Calculated properties

Compound; Space group; System; Theory; Remark; Result
rutile SnO2; P42/mnm; C on O's site, net spin 0 μB at charge +4 and 1 μB at charge +3, in a metastable form at charge +4 and +3; DFT-HSE06; "it has rearranged away from the named sites; one charge is never the lowest (negative U); the same atoms are lower as another defect; from an extrapolated curve; such barriers missed their lab check, and real ones can be far lower"; "classical barrier for electron capture at charge state +4 (configuration-coordinate diagram) 0.02 eV; ΔEb for e⁻ capture (Marcus), initial charge state +4 0.03 eV; hole capture barrier from Marcus theory (initial charge state +3) 0.06 eV"
monoclinic HfO2; P21/c; vacancy of O next to interstitial H, on the O site with 3 Hf neighbours at a mean 2.08 Å, net spin 0 μB at charge +3 and 1 μB at charge +2; DFT-HSE06; "one charge is never the lowest (negative U); the pair isn't bound at some charges; the host also self-traps holes; such barriers missed their lab check, and real ones can be far lower"; "Eb,p (classical, CC diagram, q = +2 before capture) 1.20 eV; hole capture barrier from Marcus theory (initial charge state +2) 1.02 eV"
zircon-type hafnium orthosilicate; -; zinc at the hafnium position (Zn_Hf), spin-polarized, total moment 0 μB at charge state 0 and 1 μB at charge state -1, not the lowest-energy structure but a metastable one at charge state -1; DFT-HSE06; "a lower electronic state was found; one charge is never the lowest (negative U); one vibration describes it poorly; from an extrapolated curve; such barriers missed their lab check, and real ones can be far lower"; classical barrier for electron capture at charge state 0 (configuration-coordinate diagram) 0.11 eV
zinc-blende ZnS; F-43m, cubic; zinc-site vacancy (V_Zn), N↑ − N↓ equivalent to 0 μB at q = 0 and 1 μB at q = -1; DFT-HSE06; "one charge is never the lowest (negative U); one vibration describes it poorly; such barriers missed their lab check, and real ones can be far lower"; classical barrier for electron capture at charge state 0 (configuration-coordinate diagram) 0.00 eV
bixbyite indium(III) oxide; -; oxygen-hydrogen pair (O_i–H_i), spin-polarized, total moment 1 μB at charge state +2 and 0 μB at charge state +1, not the lowest-energy structure but a metastable one at charge state +2; DFT-r2SCAN; "the pair isn't bound at some charges; one charge would lose its carrier to a band; such barriers missed their lab check, and real ones can be far lower"; classical barrier for electron capture at charge state +2 (configuration-coordinate diagram) 0.21 eV
fluorite calcium fluoride; -; fluorine-site vacancy (V_F), N↑ − N↓ equivalent to 1 μB at q = 0 and 0 μB at q = -1; DFT-r2SCAN; such barriers missed their lab check, and real ones can be far lower; "classical barrier for electron capture at charge state 0 (configuration-coordinate diagram) 0.07 eV; ΔEb for e⁻ capture (Marcus), initial charge state 0 0.08 eV"
α-quartz silicon dioxide; -; sodium-germanium pair (Na_i–Ge_Si), spin-polarized, total moment 1 μB at charge state 0 and 0 μB at charge state -1, not the lowest-energy structure but a metastable one at charge state 0; DD-r2SCAN; "it has rearranged away from the named sites; one charge is never the lowest (negative U); such barriers missed their lab check, and real ones can be far lower"; "classical barrier for electron capture at charge state 0 (configuration-coordinate diagram) 1.67 eV; ΔEb for e⁻ capture (Marcus), initial charge state 0 1.79 eV"
HZO (HfZrO4); Pc, monoclinic; fluorine at the oxygen position (F_O), O site, 1 Hf + 2 Zr neighbours at a mean 2.11 Å, net moment 1 μB at charge 0 and 0 μB at charge -1; DFT-r2SCAN; "one charge would lose its carrier to a band; the carrier changes its orbital on the way; from an extrapolated curve; such barriers missed their lab check, and real ones can be far lower"; "classical barrier for electron capture at charge state 0 (configuration-coordinate diagram) 0.32 eV; ΔEb for e⁻ capture (Marcus), initial charge state 0 0.31 eV"
MgO; Fm-3m; Pd on Mg's site, net spin 1 μB at charge +1 and 2 μB at charge 0; HISS; "from an extrapolated curve; such barriers missed their lab check, and real ones can be far lower"; Eb,p (classical, CC diagram, q = 0 before capture) 0.21 eV
w-aluminum nitride; -; vacancy-gallium pair (V_N–Ga_Al), N↑ − N↓ equivalent to 0 μB at q = +1 and 1 μB at q = 0; DD-r2SCAN; "from an extrapolated curve; such barriers missed their lab check, and real ones can be far lower"; classical barrier for electron capture at charge state +1 (configuration-coordinate diagram) 0.42 eV